DFT results

At the Boltzmann transport with scattering in proportion to the density of states (r²SCAN's bands fitted to HSE06's, with spin-orbit coupling) level, Be₄CdTe₅ [I4̄] (temperature: 900, bands: hse06, doping: 19) shows a S (ne = 10¹⁹ cm⁻³, T = 900 K, τ⁻¹ ∝ DOS) of -403 uV/K and a S (p = 10¹⁹ cm⁻³, T = 900 K, 1/τ ∝ DOS) of 343 uV/K. At the Boltzmann transport with scattering in proportion to the density of states (r²SCAN's bands fitted to HSE06's, with spin-orbit coupling) level, zinc orthosilicate-III (temperature: 900, bands: hse06, doping: 19) shows a S (ne = 10¹⁹ cm⁻³, T = 900 K, τ⁻¹ ∝ DOS) of -271 uV/K and a S (p = 10¹⁹ cm⁻³, T = 900 K, 1/τ ∝ DOS) of 520 uV/K. At the Boltzmann transport with scattering in proportion to the density of states (r²SCAN's bands fitted to HSE06's, with spin-orbit coupling) level, Zn₃Te₂Se [Imm2] (temperature: 900, bands: hse06, doping: 19) shows a S (ne = 10¹⁹ cm⁻³, T = 900 K, τ⁻¹ ∝ DOS) of -135 uV/K and a S (p = 10¹⁹ cm⁻³, T = 900 K, 1/τ ∝ DOS) of 309 uV/K. At the Boltzmann transport with scattering in proportion to the density of states (r²SCAN's bands fitted to HSE06's, with spin-orbit coupling) level, gamma-lithium metaborate (temperature: 900, bands: hse06, doping: 19) shows a S (ne = 10¹⁹ cm⁻³, T = 900 K, τ⁻¹ ∝ DOS) of -310 uV/K and a S (p = 10¹⁹ cm⁻³, T = 900 K, 1/τ ∝ DOS) of 584 uV/K.